First-principles data

formula & method & remark & Hf-Br bond length in the transition state (breaking bond) [Å] & forming Br-H bond distance at the TS [Å] & abs(ν_imag) at the TS, rigid slab [cm⁻¹] & transition-state net Bader charge of the adsorbate [e] & zero-point vibrational energy correction to the forward reaction barrier [eV] \\
\hline
reaction HfBr2* + H* → HfBr* + HBr* on the Hf/N-terminated HfN(100) surface & rev-vdW-DF2 & a lower path, on which other bonds change too, may exist; freeing the products takes more than this barrier; a reactant or product has no intact minimum & 3.45 & 1.54 & 51 & -0.24 & -0.03 \\